First-principles data

- Cd₃Hg₂S₂Te₃(010) surface [Cm], 8.8 Å thin film: DFT-PBEsol electron affinity 4.24 eV
- CaNi₂O₅(100) surface [Pmmn], 7.2 Å thin film: DFT-PBEsol electron affinity 5.04 eV
- InSiTe₃, ultrathin sheet: DFT-PBEsol electron affinity 4.36 eV
- InSbSeTe₂ [R3̄m], ultrathin sheet, 2 ML: rev-vdW-DF2 electron affinity 4.59 eV
- Sn2Se3 [Pnma], (001) surface, 7.1 Å film: DFT-PBEsol electron affinity 4.81 eV
- RhSnTe [P21/c], (010) surface, 9.9 Å film: HISS+SOC (remark: doubtful: the k-points may have missed a band edge, or a crossing of bands) electron affinity 4.86 eV
- Ag₂GeS₂Te(100) surface [Imm2], 8.3 Å thin film: SG4 electron affinity 4.13 eV
- Mg2CdHgSe4 [Cm], (010) surface, 8.6 Å film: HISS+SOC electron affinity 3.87 eV
- SrSeO₃(100) surface [Pnma], 12.5 Å thin film: vdW-DF-cx electron affinity 1.50 eV
- WMoO₆ [Pm], ultrathin sheet, 1 ML: DFT-PBEsol (remark: doubtful) electron affinity 7.54 eV
- Ag₂InBS₄(100) surface [I4̄], 8.3 Å thin film: HISS electron affinity 3.63 eV
- Na₄LiI₅(100) surface [Immm], 8.9 Å thin film: DFT-r2SCAN electron affinity 1.91 eV